| compound | case | method | remark | mean Cl-Si ICOHP (added Cl bonded to 1 Si) [eV] | mean Cl-Si bond order ICOBI (added Cl bonded to 1 Si) |
|---|---|---|---|---|---|
| H-passivated Si(111) (one H per top Si atom) in which 0.9 H/nm² have been swapped for Cl | surface unit cell of 1.15 nm² | r2SCAN+rVV10 | from a provisional projection | -6.74 | 0.86 |
| β-phase Si$_{3}$N$_{4}$(0001) with 6.0 nm⁻² OH and 6.0 nm⁻² NH, with 0.7 nm⁻² OH exchanged for Cl | surface unit cell of 1.50 nm² | r2SCAN+rVV10 | from a provisional projection; the starting surface has a lower form | -7.38 | 0.83 |